DFT results

Calculations on arsenic at the selenium position (AsSe) (site 2 of 2) in 3R-MoSe2 (site fraction 1/24) with LDA (remark: doubtful: it includes the strain energy of another functional's geometry) yield an energy of substitution of 1.39 eV.
Calculations on lanthanum at the thorium position (LaTh) in Tc2ThSi2 (I4/mmm, #139) (+1.6% biaxial strain in the (001) plane (indexed on the ordered cell), 1 in 5) with PET-OMat-S (machine-learned potential) yield an energy of substitution of 0.48 eV.
With SevenNet-0 (machine-learned potential), we obtain for germanium at the aluminum position (GeAl) (site 1 of 6) in Al12WNbTa2 (Pmmm, #47) (site fraction 1/24) an energy of substitution of 0.37 eV.
With MACE-MPA-0 (machine-learned potential), we obtain for yttrium at the neodymium position (YNd) in NdLaH6 (R-3m, #166) (site fraction 1/4) an energy of substitution of -0.03 eV.
With LDA, we obtain for nitrogen at the oxygen position (NO) (5-fold site) in Ti4O5 (I4/m, #87) (site fraction 1/20) (remark: doubtful: it includes the strain energy of another functional's geometry) an energy of substitution of 1.39 eV.
With PBEsol, we obtain for Au substituting for Li in Li2Sn5 (P4/mbm) (1 in 8) (remark: doubtful) an energy of substitution of 0.77 eV.
With PET-OMat-S (machine-learned potential), we obtain for indium at the aluminum position (InAl) (next to 5 Al and 6 Cu) in η2-CuAl (C2/m, #12) (site fraction 1/15) an energy of substitution of 0.62 eV.
With PBE+D3(BJ), we obtain for selenium at the bromine position (SeBr) in Cd2Cl3Br (P3m1, #156) (site fraction 1/4) an energy of substitution of 2.37 eV.